Calculated properties

| crystal | symmetry | system | theory | smallest vertical quasi-particle gap at the G₀W₀ level with an r²SCAN reference [eV] | difference between the direct and fundamental band gaps (G0W0 from r2SCAN) [eV] | lab value |
|---|---|---|---|---|---|---|
| NbNaF6 | R-3 | - | G₀W₀@r2SCAN | 10.43 | 0.00 | - |
| TlSe-type InTlSe2 | - | start: r²SCAN | G₀W₀@r2SCAN | 1.55 | 0.00 | smallest direct gap = 1.36 eV (TlSe type, single crystal, forbidden direct transition fit, optical absorption) |
| olivine-type Al2BeO4 | - | start: r²SCAN | G₀W₀@r2SCAN | 9.98 | 0.00 | band gap = 9.0 eV (chrysoberyl, single crystal) |
| WLiCsO4 | Cc | - | G₀W₀@r2SCAN | 7.38 | 0.00 | - |